Calculated properties

When interstitial hydrogen near the interfaces of a HfO2/SiO2 bilayer dielectric on Si(001) (6.5 Å into the Si from interface 1, the upper (001) face of Si against SiO2, bonded to 2 Si at charge +1, bonded to 1 Si at charge -1, Fermi level at the VBM of Si, against H2 molecules) is calculated with HSE06 hybrid DFT (remark: one site in one model; its depth differs with its charge; not checked against measurements), the E_f (q = -1) is 2.41 eV. We ran r2SCAN+rVV10//rev-vdW-DF2 on Sc(cyclo[C(CH2)CHCHCHCH])(MeCp)2 adsorbed on Sc/Si-terminated ScSi(010) (axes c < a < b) (remark: the same calculation in rev-vdW-DF2 missed its lab check; an adsorbate's ring lies on the surface, and has nearly left its metal) and found that its formation energy referenced to solid Sc and gas-phase CH4 and H2 is 15.68 eV. When CH2CH2I on CH2CHCHCH2/Mo(110) at a precoverage of 1.8 CH2CHCHCH2/nm² (periodic surface cell of 1.12 square nanometres) is calculated with rev-vdW-DF2 (remark: this method missed its lab check on clean surfaces; an adsorbed state may be short-lived; the layer has a lower arrangement that the search missed), the ΔEf (vs. CH4(g), HI(g), H2(g)) is 0.29 eV. When CH3CCHCCH2 on Al-terminated RuAl(100) with 7.4 preadsorbed Al atoms per nm² (periodic surface cell of 1.07 square nanometres) is calculated with r2SCAN+rVV10//rev-vdW-DF2 (remark: the same calculation in rev-vdW-DF2 missed its lab check on clean surfaces), the E_f (vs. CH4(g), H2(g)) is 5.44 eV and the E_ads − E_ads(clean surface), positive if weaker is -0.53 eV. We ran r2SCAN meta-GGA on a V_O defect in the vicinity of the interface between Al2O3 and the Ga-terminated (001) surface of GaAs (4.7 Å into the amorphous Al2O3 from interface 2, the lower cation-terminated (001) face of GaAs against Al2O3, at a site bonded to 4 Al, Fermi level at the VBM of GaAs, against O2 molecules) (remark: one site in one model; includes a wider rearrangement of the stack; not converged with the cell's size; a lower structure may be missing; not checked against measurements) and found that its E_f (q = +2) is 4.93 eV. We ran r2SCAN meta-GGA on O vacancy in the vicinity of the a-SiO2/a-La2O3 interface (distance to interface 1 = 1.6 Å, in a-SiO2, Si coordination number 2, EF − E_VBM(a-La2O3) = 0, μ from the O2 molecule) (remark: one site in one model; not checked against measurements) and found that its E_f (q = 0) is 5.65 eV. When Ga substituting for As near the pseudomorphic Al0.25Ga0.75As/GaAs(001) interface (0.9 Å into the GaAs from interface 1, at a site bonded to 4 Ga, Fermi level at the VBM of GaAs, against α-Ga and grey As) is calculated with HISS (remark: one site in one model; not converged with the cell's size; a hybrid's energy for a metal is a doubtful reference; not checked against measurements), the E_f (q = +2) is 2.91 eV, the E_f (q = +1) is 2.71 eV, the E_f (q = 0) is 2.90 eV and the E_f (q = -1) is 3.37 eV. When TiCl adsorbed on Al-terminated Al3Ti(110) precovered with 10.7 C per nm² (periodic surface cell of 1.4 square nanometres) is calculated with r2SCAN+rVV10//rev-vdW-DF2 (remark: the same calculation in rev-vdW-DF2 missed its lab check on clean surfaces; the surface itself rearranges; an adsorbed state may be short-lived; the layer has a lower arrangement that the search missed; may include a further rebuilding of the surface), the formation energy referenced to solid Ti and gas-phase HCl and H2 is -3.94 eV. We ran optB88-vdW//rev-vdW-DF2 on SiH3SiHSiH3 adsorbed on Si-terminated CoSi2(111) precovered with 5.4 Co per nm² (1.12 nm² cell) (remark: the same calculation in rev-vdW-DF2 missed its lab check on clean surfaces; an adsorbed state may be short-lived) and found that its E_f (vs. SiH4(g), H2(g)) is -2.96 eV. When H_i defect in amorphous Ga-Sn oxide, cation ratio Ga:Sn = 1:1 (site-averaged, EF at the CBM, relative to ½H2) is calculated with HISS (remark: a learned potential made the glass; not checked against measurements; some of its traps are shallow in r2SCAN, and may ionise in a larger cell), the E_f (q = -1) is -0.25 eV. We ran r2SCAN meta-GGA on interstitial H near the Al2O3/In-terminated InP(001) interface (4.4 Å into the amorphous Al2O3 from interface 1, the upper cation-terminated (001) face of InP against Al2O3, bonded to 1 O at charge +1, bonded to 2 Al at charge -1, Fermi level at the VBM of InP, against H2 molecules) (remark: one site in one model; its depth differs with its charge; not checked against measurements) and found that its E_f (q = +1) is -1.74 eV. We ran HSE06 hybrid DFT on interstitial H near the interface of HfO2 on Ge(001) (1.2 Å into the Ge from interface 2, the lower (001) face of Ge against HfO2, bonded to 1 O at charge +1, bonded to 1 O at charge -1, Fermi level at the VBM of Ge, against H2 molecules) (remark: one site in one model; includes a wider rearrangement of the stack; not checked against measurements) and found that its E_f (q = 0) is 0.71 eV. When Ga on Al's site near the interface of amorphous Al2O3 on amorphous InGa3Zn2O8 (5.1 Å into the amorphous Al2O3 from interface 1, at a site bonded to 6 O, Fermi level at the VBM of amorphous InGa3Zn2O8, against α-Ga and fcc Al) is calculated with HSE06 hybrid DFT (remark: one site in one model; a hybrid's energy for a metal is a doubtful reference; not checked against measurements), the E_f (q = +1) is 2.19 eV and the E_f (q = 0) is 3.18 eV. We ran RPBE//rev-vdW-DF2 on CH2CH2OH adsorbed on Rh(111) with an F precoverage of 9.9 nm⁻² (periodic surface cell of 1.01 square nanometres) (remark: the same calculation in rev-vdW-DF2 missed its lab check on clean surfaces) and found that its ΔEf (vs. CH4(g), H2O(g), H2(g)) is 2.49 eV and its E_ads − E_ads(clean surface), positive if weaker is -0.14 eV. When O interstitial in amorphous In-Ga-Zn-O (In:Ga:Zn = 4:2:3) (at a site where it rests at charge 0 as a peroxide ion, with O bonded to In at 2.14 Å, In at 2.25 Å, In at 2.34 Å, and O bonded to In at 2.15 Å, Fermi level at the conduction band minimum, against ½O2) is calculated with DD-PBE0 (remark: a learned potential made the glass; not checked against measurements, and a related check on crystals missed; one site in one model), the E_f (q = 0) is 0.94 eV. When Cu(P(CH3)3) adsorbed on Al/Cu-terminated θ-CuAl2(101) is calculated with RPBE//rev-vdW-DF2 (remark: the same calculation in rev-vdW-DF2 missed its lab check), the formation energy referenced to solid Cu and gas-phase CH4, PH3 and H2 is 0.83 eV.